DFT results

Calculations on CaAl2C2 [P-3m1] (at 8 GPa) with M06-SX yield a theoretical VBM–CBM gap of 1.77 eV.